Relaxed structures from a DFT study of interstitial Mo at the 90° Shockley partial in Si (Fd-3m)

They can include metastable forms and reference structures, such as a clean host or a free molecule. Learned potentials proposed many of the starting structures, and made any amorphous part.

The defect in the dipole's cell (MoSi576, charge +2), relaxed in r2SCAN:
577
Lattice="18.8433 -18.9121 -0.0004 21.0148 18.9121 -0.0003 0 0 15.3992" pbc="T T T"
Si 16.459 -12.984 0.04
Si 23.08 -12.992 0.045
Si 18.673 -12.201 0.037
Si 25.255 -12.162 0.04
Si 11.929 -9.848 0.027
Si 18.631 -9.842 -0.002
Si 7.476 -6.655 0.048
Si 9.705 -5.787 0.044
Si 31.822 -2.845 0.016
Si 30.746 3.365 0.038
Si 30.725 5.79 0.03
Si 32.955 6.664 0.038
Si 26.255 9.063 0.003
Si 28.495 9.858 0.029
Si 15.176 12.17 0.023
Si 21.757 12.213 0.032
Si 17.35 13.003 0.029
Si 23.972 13 0.044
Si 21.01 -16.151 0.094
Si 16.568 -15.343 0.075
Si 9.695 -3.371 0.066
Si 5.073 -2.748 0.102
Si 35.37 2.768 0.08
Si 8.646 2.899 0.129
Si 4.344 3.567 0.099
Si 17.255 15.355 0.071
Si 23.876 15.36 0.083
Si 19.433 16.164 0.083
Si 31.608 -0.45 0.17
Si 37.979 -0.388 0.164
Si 2.491 0.405 0.18
Si 35.732 0.416 0.198
Si 4.745 -0.392 0.254
Si 9.092 0.621 0.53
Si 11.36 0.631 1.426
Si 15.735 -0.393 1.697
Si 26.366 -3.649 1.833
Si 13.145 -3.472 1.826
Si 19.879 -3.546 1.842
Si 15.443 -2.739 1.825
Si 22.111 -2.741 1.843
Si 22.344 -0.388 1.796
Si 17.995 0.397 1.766
Si 24.575 0.431 1.78
Si 18.279 2.745 1.823
Si 11.776 2.914 1.787
Si 13.99 3.599 1.806
Si 20.513 3.553 1.841
Si 14.054 5.938 1.846
Si 21.929 -9.858 1.923
Si 15.289 -9.836 1.927
Si 28.514 -9.799 1.877
Si 17.52 -9.056 1.919
Si 24.123 -9.061 1.918
Si 30.747 -6.796 1.898
Si 17.546 -6.693 1.881
Si 24.121 -6.724 1.884
Si 26.322 -5.975 1.875
Si 32.911 -5.952 1.934
Si 13.081 -5.853 1.879
Si 19.777 -5.905 1.878
Si 28.557 -2.964 1.901
Si 24.941 2.768 1.853
Si 27.235 3.522 1.875
Si 20.627 5.912 1.874
Si 27.328 5.892 1.903
Si 29.598 6.626 1.948
Si 16.26 6.705 1.868
Si 22.859 6.705 1.888
Si 9.684 6.795 1.866
Si 16.284 9.049 1.903
Si 22.898 9.067 1.919
Si 11.902 9.793 1.871
Si 18.48 9.855 1.914
Si 25.129 9.85 1.932
Si 18.446 12.209 1.95
Si 17.699 -16.142 2.009
Si 19.895 -15.351 2.011
Si 13.093 -13.011 1.97
Si 19.781 -12.997 1.968
Si 15.32 -12.206 1.959
Si 21.978 -12.208 1.964
Si 10.814 -9.025 1.953
Si 10.825 -6.62 1.957
Si 6.321 -5.886 1.978
Si 32.835 -3.605 1.983
Si 6.25 -3.513 2.014
Si 34.986 -2.749 1.994
Si 8.469 -2.648 2.026
Si 28.946 -0.634 2.028
Si 31.964 2.679 2
Si 5.44 2.768 2.034
Si 34.191 3.531 1.996
Si 7.568 3.66 2.042
Si 7.505 5.992 1.972
Si 29.611 9.034 1.952
Si 25.109 12.221 1.963
Si 20.644 13.004 1.961
Si 20.543 15.359 2.001
Si 22.74 16.152 2.014
Si 1.425 -0.399 2.098
Si 34.633 -0.404 2.134
Si 39.035 0.413 2.087
Si 32.338 0.329 2.235
Si 5.814 0.422 2.202
Si 8.091 -0.31 2.388
Si 12.373 -0.303 3.421
Si 14.664 0.408 3.599
Si 12.023 -2.645 3.742
Si 19.054 -0.399 3.707
Si 25.576 -0.41 3.699
Si 21.298 0.415 3.731
Si 27.776 0.415 3.709
Si 14.994 2.753 3.725
Si 10.773 3.759 3.737
Si 18.628 -9.845 3.849
Si 25.213 -9.835 3.847
Si 20.842 -9.056 3.844
Si 27.411 -9.067 3.807
Si 14.164 -9.048 3.847
Si 14.19 -6.667 3.809
Si 20.861 -6.699 3.809
Si 27.405 -6.749 3.797
Si 29.628 -6.096 3.807
Si 16.443 -5.902 3.801
Si 23.072 -5.902 3.806
Si 29.651 -3.799 3.78
Si 16.54 -3.539 3.759
Si 23.167 -3.547 3.771
Si 18.799 -2.751 3.765
Si 25.386 -2.767 3.763
Si 28.363 2.721 3.797
Si 21.59 2.764 3.769
Si 17.217 3.539 3.752
Si 23.848 3.561 3.784
Si 17.324 5.895 3.788
Si 23.963 5.922 3.813
Si 10.779 6.064 3.78
Si 12.998 6.738 3.776
Si 19.537 6.7 3.803
Si 26.215 6.692 3.832
Si 13.003 9.06 3.801
Si 19.573 9.058 3.835
Si 15.195 9.847 3.823
Si 21.787 9.851 3.849
Si 21.01 -16.153 3.943
Si 16.559 -15.347 3.925
Si 16.454 -12.988 3.89
Si 23.079 -12.996 3.895
Si 18.669 -12.204 3.887
Si 25.251 -12.166 3.892
Si 11.926 -9.847 3.878
Si 7.477 -6.655 3.897
Si 9.705 -5.787 3.894
Si 9.697 -3.371 3.915
Si 31.755 -2.877 3.932
Si 35.362 2.76 3.932
Si 30.725 3.383 3.903
Si 4.343 3.565 3.948
Si 30.713 5.802 3.887
Si 32.947 6.665 3.891
Si 26.252 9.069 3.858
Si 28.495 9.857 3.879
Si 15.164 12.187 3.86
Si 21.759 12.211 3.881
Si 17.343 13.005 3.875
Si 23.973 12.998 3.893
Si 17.24 15.356 3.914
Si 23.879 15.357 3.931
Si 19.421 16.162 3.925
Si 5.074 -2.749 3.951
Si 37.95 -0.394 4.005
Si 2.498 0.404 4.026
Si 35.687 0.403 4.049
Si 8.648 2.898 3.979
Si 4.75 -0.393 4.101
Si 31.233 -0.604 4.211
Si 9.095 0.621 4.379
Si 11.361 0.631 5.275
Si 29.017 -0.611 5.364
Si 15.734 -0.393 5.553
Si 17.992 0.398 5.629
Si 11.776 2.913 5.637
Si 28.516 -9.804 5.727
Si 30.74 -6.804 5.735
Si 17.546 -6.693 5.732
Si 24.149 -6.7 5.732
Si 13.08 -5.852 5.73
Si 19.777 -5.905 5.73
Si 26.355 -5.934 5.715
Si 26.416 -3.596 5.686
Si 13.144 -3.471 5.677
Si 19.883 -3.546 5.694
Si 28.63 -2.905 5.66
Si 15.442 -2.739 5.678
Si 22.115 -2.74 5.697
Si 22.352 -0.388 5.662
Si 24.589 0.416 5.652
Si 18.278 2.746 5.677
Si 24.95 2.76 5.703
Si 27.247 3.517 5.731
Si 13.989 3.6 5.657
Si 20.512 3.553 5.698
Si 14.052 5.94 5.699
Si 20.627 5.912 5.727
Si 16.258 6.707 5.712
Si 22.859 6.704 5.743
Si 9.683 6.793 5.717
Si 16.282 9.052 5.743
Si 11.901 9.795 5.727
Si 13.089 -13.015 5.819
Si 19.785 -12.993 5.816
Si 15.317 -12.209 5.808
Si 21.983 -12.201 5.814
Si 15.288 -9.838 5.776
Si 21.939 -9.847 5.773
Si 17.519 -9.056 5.769
Si 10.813 -9.022 5.804
Si 24.134 -9.043 5.767
Si 10.824 -6.618 5.808
Si 32.912 -5.976 5.792
Si 6.322 -5.887 5.827
Si 32.856 -3.643 5.842
Si 34.989 -2.76 5.848
Si 31.954 2.663 5.849
Si 34.181 3.525 5.843
Si 27.329 5.89 5.757
Si 7.505 5.989 5.822
Si 29.594 6.634 5.807
Si 29.609 9.039 5.805
Si 22.898 9.066 5.772
Si 18.478 9.855 5.761
Si 25.129 9.851 5.787
Si 18.445 12.208 5.794
Si 25.109 12.221 5.815
Si 20.643 13.003 5.807
Si 20.542 15.357 5.842
Si 17.701 -16.141 5.854
Si 19.897 -15.348 5.858
Si 6.251 -3.515 5.863
Si 8.47 -2.649 5.875
Si 1.426 -0.401 5.936
Si 39.036 0.412 5.914
Si 5.441 2.766 5.883
Si 7.568 3.659 5.891
Si 22.739 16.151 5.858
Si 34.598 -0.416 5.979
Si 5.819 0.421 6.049
Si 32.292 0.309 6.099
Si 8.094 -0.311 6.237
Si 12.368 -0.302 7.272
Si 28.042 0.321 7.373
Si 25.745 -0.398 7.504
Si 14.659 0.409 7.451
Si 27.418 -6.733 7.639
Si 29.635 -6.052 7.636
Si 29.652 -3.747 7.601
Si 16.543 -3.538 7.609
Si 23.193 -3.533 7.619
Si 18.803 -2.75 7.616
Si 25.415 -2.74 7.604
Si 12.021 -2.644 7.593
Si 19.062 -0.399 7.566
Si 21.311 0.412 7.594
Si 28.4 2.668 7.623
Si 14.992 2.754 7.576
Si 21.598 2.762 7.622
Si 17.213 3.544 7.602
Si 23.86 3.552 7.637
Si 10.772 3.757 7.588
Si 17.321 5.901 7.636
Si 10.778 6.062 7.63
Si 12.995 6.74 7.631
Si 16.459 -12.984 7.737
Si 23.083 -12.992 7.744
Si 18.673 -12.199 7.735
Si 25.254 -12.16 7.74
Si 11.929 -9.844 7.727
Si 18.634 -9.84 7.698
Si 25.22 -9.827 7.694
Si 27.416 -9.053 7.652
Si 14.166 -9.045 7.697
Si 20.848 -9.049 7.692
Si 7.475 -6.654 7.748
Si 14.191 -6.664 7.659
Si 20.874 -6.691 7.656
Si 16.444 -5.9 7.651
Si 23.088 -5.889 7.652
Si 9.704 -5.786 7.745
Si 30.734 3.39 7.747
Si 30.722 5.804 7.737
Si 23.967 5.915 7.666
Si 19.536 6.701 7.653
Si 26.219 6.687 7.686
Si 32.952 6.67 7.74
Si 13.002 9.061 7.654
Si 19.572 9.058 7.683
Si 26.254 9.065 7.711
Si 15.2 9.829 7.673
Si 21.786 9.852 7.698
Si 28.494 9.86 7.731
Si 15.177 12.16 7.703
Si 21.758 12.211 7.728
Si 17.348 12.999 7.723
Si 23.973 12.998 7.743
Si 21.013 -16.151 7.789
Si 16.564 -15.343 7.77
Si 9.695 -3.371 7.766
Si 31.783 -2.888 7.783
Si 5.074 -2.75 7.798
Si 37.968 -0.392 7.832
Si 35.368 2.763 7.774
Si 8.646 2.897 7.829
Si 4.345 3.568 7.796
Si 17.258 15.35 7.758
Si 23.878 15.357 7.778
Si 19.433 16.161 7.77
Si 4.754 -0.393 7.945
Si 2.504 0.406 7.863
Si 35.714 0.407 7.859
Si 31.332 -0.608 8.131
Si 9.091 0.619 8.231
Si 11.356 0.63 9.127
Si 29.099 -0.606 9.207
Si 15.731 -0.393 9.402
Si 26.438 -3.583 9.53
Si 13.143 -3.471 9.526
Si 19.895 -3.54 9.542
Si 28.652 -2.885 9.5
Si 15.441 -2.738 9.527
Si 22.132 -2.734 9.541
Si 22.427 -0.387 9.497
Si 17.989 0.4 9.476
Si 24.703 0.4 9.471
Si 18.278 2.748 9.525
Si 11.774 2.912 9.488
Si 13.987 3.6 9.509
Si 20.513 3.554 9.546
Si 14.052 5.939 9.55
Si 15.295 -9.831 9.625
Si 21.943 -9.843 9.621
Si 28.517 -9.797 9.572
Si 17.525 -9.05 9.617
Si 24.139 -9.037 9.614
Si 30.735 -6.773 9.573
Si 17.553 -6.688 9.579
Si 24.157 -6.693 9.579
Si 32.929 -6.003 9.633
Si 13.08 -5.851 9.579
Si 19.785 -5.899 9.576
Si 26.362 -5.922 9.557
Si 24.978 2.749 9.551
Si 27.278 3.481 9.561
Si 20.627 5.913 9.576
Si 27.343 5.865 9.6
Si 16.258 6.705 9.566
Si 22.859 6.704 9.591
Si 9.684 6.798 9.565
Si 16.284 9.048 9.597
Si 22.897 9.067 9.621
Si 11.896 9.818 9.575
Si 25.129 9.849 9.638
Si 18.481 9.852 9.611
Si 18.45 12.204 9.641
Si 17.707 -16.137 9.699
Si 19.902 -15.344 9.705
Si 13.102 -13.004 9.666
Si 19.79 -12.989 9.665
Si 15.327 -12.2 9.657
Si 21.986 -12.197 9.662
Si 10.814 -9.022 9.654
Si 10.824 -6.618 9.658
Si 6.319 -5.886 9.679
Si 32.896 -3.681 9.666
Si 6.247 -3.514 9.714
Si 35.014 -2.764 9.69
Si 8.467 -2.649 9.726
Si 39.062 0.418 9.741
Si 31.982 2.677 9.689
Si 5.439 2.768 9.732
Si 34.201 3.539 9.69
Si 7.567 3.661 9.74
Si 7.505 5.992 9.67
Si 29.6 6.634 9.654
Si 29.61 9.038 9.655
Si 25.108 12.221 9.666
Si 20.647 13.002 9.656
Si 20.549 15.357 9.689
Si 22.745 16.152 9.706
Si 1.441 -0.398 9.774
Si 34.698 -0.408 9.807
Si 32.445 0.343 9.911
Si 5.81 0.421 9.9
Si 8.087 -0.311 10.089
Si 12.366 -0.303 11.122
Si 28.114 0.312 11.251
Si 14.656 0.408 11.299
Si 29.683 -3.702 11.45
Si 25.424 -2.739 11.445
Si 12.02 -2.645 11.443
Si 19.077 -0.398 11.401
Si 25.796 -0.4 11.384
Si 21.336 0.409 11.416
Si 14.993 2.752 11.425
Si 10.771 3.759 11.438
Si 18.637 -9.836 11.547
Si 25.221 -9.822 11.543
Si 14.169 -9.043 11.546
Si 20.851 -9.047 11.541
Si 27.419 -9.046 11.498
Si 14.194 -6.663 11.508
Si 20.876 -6.689 11.505
Si 27.42 -6.722 11.484
Si 29.632 -6.022 11.487
Si 16.447 -5.899 11.499
Si 23.09 -5.888 11.499
Si 16.545 -3.536 11.456
Si 23.198 -3.532 11.468
Si 18.805 -2.748 11.46
Si 28.425 2.67 11.48
Si 21.604 2.76 11.466
Si 17.213 3.543 11.452
Si 23.866 3.549 11.474
Si 17.322 5.9 11.488
Si 23.97 5.912 11.51
Si 10.778 6.065 11.477
Si 12.995 6.745 11.479
Si 19.535 6.703 11.503
Si 26.226 6.671 11.527
Si 13.001 9.07 11.495
Si 19.571 9.061 11.535
Si 15.203 9.83 11.528
Si 21.786 9.854 11.548
Si 21.011 -16.149 11.641
Si 16.577 -15.336 11.62
Si 16.466 -12.978 11.586
Si 23.083 -12.99 11.593
Si 18.679 -12.195 11.584
Si 25.255 -12.156 11.588
Si 11.932 -9.842 11.576
Si 7.474 -6.655 11.599
Si 9.704 -5.788 11.595
Si 9.693 -3.372 11.616
Si 31.848 -2.919 11.598
Si 35.386 2.77 11.619
Si 30.753 3.393 11.588
Si 4.344 3.569 11.646
Si 30.73 5.807 11.583
Si 32.96 6.673 11.588
Si 26.257 9.056 11.558
Si 28.494 9.857 11.581
Si 15.182 12.162 11.558
Si 21.757 12.214 11.58
Si 17.356 12.995 11.571
Si 23.972 13.001 11.594
Si 17.271 15.345 11.605
Si 23.875 15.361 11.63
Si 19.445 16.161 11.619
Si 5.072 -2.748 11.651
Si 38.029 -0.388 11.67
Si 2.489 0.405 11.721
Si 35.809 0.425 11.678
Si 8.645 2.899 11.678
Si 4.744 -0.392 11.8
Si 31.535 -0.62 11.857
Si 9.089 0.621 12.08
Si 29.408 -0.63 12.948
Si 11.355 0.631 12.977
Si 15.735 -0.394 13.245
Si 28.582 -2.897 13.333
Si 22.407 -0.39 13.339
Si 17.995 0.398 13.313
Si 24.671 0.413 13.3
Si 11.774 2.913 13.336
Si 28.516 -9.794 13.419
Si 30.746 -6.769 13.402
Si 17.552 -6.688 13.429
Si 24.138 -6.707 13.431
Si 13.081 -5.852 13.429
Si 19.783 -5.9 13.424
Si 26.341 -5.945 13.404
Si 26.389 -3.61 13.389
Si 13.144 -3.471 13.375
Si 19.89 -3.542 13.388
Si 15.443 -2.739 13.374
Si 22.126 -2.738 13.386
Si 18.28 2.747 13.372
Si 24.966 2.755 13.4
Si 27.267 3.474 13.404
Si 13.988 3.6 13.357
Si 20.515 3.553 13.389
Si 14.053 5.939 13.396
Si 20.628 5.912 13.423
Si 16.259 6.706 13.418
Si 22.86 6.704 13.435
Si 9.685 6.798 13.414
Si 11.899 9.813 13.423
Si 13.107 -12.999 13.516
Si 19.786 -12.993 13.516
Si 15.331 -12.198 13.507
Si 21.983 -12.202 13.513
Si 15.295 -9.829 13.475
Si 21.936 -9.849 13.472
Si 17.525 -9.05 13.467
Si 10.814 -9.024 13.503
Si 24.131 -9.048 13.464
Si 10.825 -6.619 13.507
Si 32.939 -5.995 13.494
Si 6.32 -5.886 13.528
Si 32.9 -3.667 13.519
Si 35.033 -2.764 13.536
Si 32 2.678 13.522
Si 34.213 3.545 13.539
Si 27.343 5.861 13.45
Si 7.505 5.994 13.519
Si 29.602 6.628 13.501
Si 16.284 9.05 13.452
Si 29.611 9.034 13.505
Si 22.898 9.067 13.469
Si 18.48 9.856 13.464
Si 25.129 9.85 13.482
Si 18.447 12.209 13.498
Si 25.108 12.221 13.513
Si 20.645 13.005 13.51
Si 20.543 15.361 13.548
Si 17.703 -16.138 13.555
Si 19.899 -15.348 13.559
Si 6.247 -3.513 13.564
Si 8.467 -2.648 13.576
Si 1.426 -0.397 13.644
Si 34.821 -0.4 13.618
Si 32.625 0.369 13.642
Si 39.038 0.415 13.624
Si 5.439 2.77 13.583
Si 7.568 3.662 13.59
Si 22.741 16.154 13.563
Si 5.809 0.422 13.751
Si 8.087 -0.31 13.939
Si 12.37 -0.302 14.97
Si 14.662 0.408 15.146
Si 19.064 -0.399 15.245
Si 27.382 -6.737 15.341
Si 16.445 -5.901 15.349
Si 29.682 -3.832 15.315
Si 16.543 -3.538 15.305
Si 23.174 -3.541 15.319
Si 18.803 -2.751 15.309
Si 25.392 -2.75 15.311
Si 12.022 -2.645 15.292
Mo 29.455 -1.41 15.293
Si 25.652 -0.391 15.262
Si 21.314 0.412 15.257
Si 27.885 0.394 15.264
Si 14.994 2.752 15.273
Si 21.597 2.762 15.313
Si 17.216 3.541 15.3
Si 23.855 3.557 15.322
Si 10.772 3.76 15.287
Si 17.323 5.898 15.338
Si 10.778 6.066 15.327
Si 12.997 6.741 15.325
Si 13.004 9.064 15.344
Si 25.214 -9.828 15.394
Si 20.844 -9.053 15.392
Si 27.417 -9.063 15.351
Si 14.167 -9.047 15.396
Si 14.192 -6.666 15.358
Si 20.865 -6.695 15.356
Si 29.625 -6.141 15.352
Si 23.078 -5.897 15.352
Si 28.388 2.698 15.364
Si 23.966 5.919 15.358
Si 19.537 6.701 15.351
Si 26.22 6.683 15.371
Si 19.572 9.06 15.385
Si 15.202 9.835 15.383
Si 21.786 9.853 15.397
